compound  symmetry  case  theory  result  expt.
InScO3  No. 194  -  GGA-PBE  lattice parameter a 3.466 Å; c lattice constant 12.72 Å; D_calc 5.214 g/cc; average distance from each atom to its closest neighbor 2.106 Å; closest atom–atom distance 2.001 Å  -
(010) La2HgPbSi2 surface  No. 44  6.8-Å-thick slab  LDA  DOS within ~0.2 eV of EF 0.633 states/eV per atom  -
ZrSeTe  No. 160  2D sheet, 3-layer  rSCAN  ionization potential (IP) 5.8 eV  -
(100) monoclinic InGaO3 surface  No. 12  6.3-Å-thick slab  GGA-PBEsol  computed direct gap Eg,dir 2.011 eV  bulk InGaO3 (β-Ga2O3 type, C2/m): band gap = 3.3 eV (approximate)
Hf2Ti5N7  No. 12  -  r²SCAN  lattice parameter a 13.40 Å; lattice constant b 3.064 Å; c lattice constant 7.515 Å; angle between the a and c axes of the conventional cell 112.4 deg  -
(010) HfPtGe2 surface  No. 31  11.5-Å-thick slab  GGA-PBEsol  surface energy γ 1.4 J m⁻²  -
(11-20) ordered AlP0.5Sb0.5 surface  No. 160  6.2-Å-thick slab  r²SCAN+D3(BJ)  ionization potential (IP) 5.3 eV  -
BeGeP2  No. 8  -  GGA-PBE  average volume per atom 18 Å³ per atom  -